First-principles data

According to r2SCAN, Ag2CdGeTe2Se2 (No. 5) has a calculated Kane energy parameter of the lowest vertical band-to-band transition of 1.71 eV.
At the r2SCAN level, the (201) surface of Sr4Ta3VO12 (No. 128) shows a surface formation energy of 1.30 J m-2.
According to r2SCAN, the (11-20) surface of CaGa2N2 (No. 187) has a surface formation energy of 1.39 J m-2.
According to r2SCAN, harmonic, PbThMo10Re2Se6S10 (No. 2) (element: Th) has a single-axis r.m.s. atomic displacement √⟨u²⟩ of Th at T = 298 K (r2SCAN meta-GGA) of 0.141 angstrom.
At the HSE06 level, Pb6TeO6F6 (No. 148) shows a calculated min. direct gap of 4.09 eV.
According to HSE06, Ru2OsAl6 (No. 21) has a magnetic moment per atom of 0.00 μB/atom.
At the r2SCAN level, the (110) surface of Te5S (No. 5) shows a surface formation energy of 0.10 J m-2.
According to r2SCAN, ScVB4 (No. 191) has a shear modulus of 247 GPa and a Young's modulus of 551 GPa.
According to r2SCAN+rVV10, BiSbTe3 (No. 160) has a magnetic moment per atom of 0.00 μB/atom.
At the a thermal average over PBEsol's bands (fitted to HSE06's, with spin-orbit coupling) level, YAgS2 (No. 156) (carriers: holes) shows a valence-band conductivity effective mass based on HSE06 bands of 1.102 m_0.
At the r2SCAN+rVV10 level, Bi2TeS2 (No. 166) shows a magnetic moment per atom of 0.00 μB/atom.
At the HSEsol, of the electrons alone, at long wavelengths level, Tc2GaAlGeSi (No. 99) shows a birefringence Δn of 0.297 and a refractive index (RI) of 4.117.
According to Meep, on r2SCAN+rVV10 with the gap of HSE06, Li8InGa7Te16 (No. 1) has an ER of the wire-grid polarizer (WGP) at 248 nm of 48.6 dB and a WGP transmission T (λ = 248 nm) of 40 %.
According to r2SCAN, Co3InSnS2 (R-3m) has a bulk modulus of 113 GPa.
At the Boltzmann equation in r2SCAN level, YRh(BO3)2 (No. 155) shows a fraction of the phonon thermal conductivity carried by interband tunneling at 300 K (r2SCAN BTE) of 6.48 % and an average phonon linewidth-to-frequency ratio at 300 K from the Boltzmann transport equation with r2SCAN of 1.49 %.
In experiments on GaN (P63mc), the electronic permittivity is 5.3. At the HSE06, on the structure from r2SCAN level, GaN (No. 226) shows an optical dielectric constant ε∞ calculated with HSE06 of 3.71.
According to strained cells' stresses (r2SCAN), NaMoO2 (No. 2) (temperature: 900, bands: hse06, carriers: electrons, doping: 19) has a longitudinal elastic constant supplied to AMSET of 301 GPa.
According to HSE06, Be2BO2(BO3) (Ima2) (temperature: 300) has a largest principal value of the lattice thermal conductivity tensor at 300 K (HSE06, phonon BTE) of 30.48 W/(m·K), a Tr(κL)/3 of the isotope-pure crystal at 300 K from the phonon Boltzmann equation with HSE06 of 20.30 W/(m·K), a τ_4ph⁻¹/τ_tot⁻¹ for heat-carrying phonons at T = 300 K (HSE06, Boltzmann equation) of 13.7 %, a κ-weighted median phonon MFP (HSE06, BTE, 300 K) of 35.5 nm, a HSE06 lattice thermal conductivity in the a direction at 300 K from the phonon BTE of 10.09 W/(m·K) and a κL along b at 300 K (BTE, HSE06) of 19.51 W/(m·K).
According to r2SCAN with independent particles and HSE06's gap, where absorption reaches 1 per μm, TaBO4 (No. 88) (gap: HSE06, wavelength: 400, thickness: 500) (remark: by direct transitions alone, 0.17 eV above the indirect gap) has a photon energy at α = 1 × 10⁴ cm⁻¹ of 4.92 eV.
According to r2SCAN, BaO3 (No. 41) has a largest squared coupling factor of the longitudinal thickness mode of 7.0 %, a piezoelectric charge coefficient d33 along the direction of its maximum of 12.5 pC/N, a largest e33 over all crystal orientations of 0.60 C m⁻², a largest thin-film transverse piezoelectric coefficient e31,f of 0.72 C m⁻², a largest g33 over all crystal orientations of 167.2 mV m/N and a highest thin-film figure of merit for energy harvesting (e31,f²/ε) of 7.6 GPa.
At the r2SCAN+rVV10 level, the (001) surface of SrZn2Sb2 (No. 139) shows a vacuum work function of 2.21 eV.
According to HSE06, PtGeS (No. 29) (carriers: electrons) has a minimum eigenvalue of the electron effective mass tensor at the HSE06 level of 0.22 m_0, a HSE06 electron effective mass along the heaviest direction of 0.34 m_0, an assured electron density-of-states effective mass (HSE06) of 0.45 m_0, a HSE06 conduction-band complexity factor of 2.2, an assured electron Fermi-surface complexity factor Nv*K* at the HSE06 level of 2.2 and a HSE06 minimum direct CB1–CB2 splitting near the CBM of 0.23 eV.
According to r2SCAN, Na4Ga3Ge3O12Br (No. 218) has a magnetic moment per atom of 0.00 μB/atom.
According to rev-vdW-DF2, BeB2CN4 (No. 8) has a magnetic moment per atom of 0.00 μB/atom.
According to r2SCAN+rVV10, VO2F (No. 62) has a shear modulus of 31 GPa and a Young's modulus of 73 GPa.
According to DD-r2SCANH with spin-orbit coupling, CuGaTeS (Cc) has a minimum direct energy gap less the fundamental gap with the dielectric-dependent hybrid DD-r²SCANH of 0.00 eV.
According to PBEsol, Sc4ZrP5 (No. 194) has an enthalpy of formation of -1.53 eV per atom.
At the HSE06 level, Mg3Te2I2 (No. 164) shows a calculated band gap of 2.43 eV.
According to r2SCAN, Mg4RhPd (P4/mmm) has a V/N of 17.4 Å^3/atom.
At the HSE06, on the structure from r2SCAN+rVV10 level, MoTeSe (No. 186) shows an optical dielectric constant ε∞ calculated with HSE06 of 14.02.
According to r2SCAN, Ti8C5 (No. 166) has a density ρ of 4.58 g/cm³, an energy above the lowest-energy combination of other phases of 21 meV atom⁻¹, an atomization energy per atom of 6.66 eV per atom and an electronic density of states at the Fermi level N(EF) of 0.34 per eV per atom.
At the r2SCAN level, CuBe3AlO5 (No. 160) shows a bulk modulus of 209 GPa.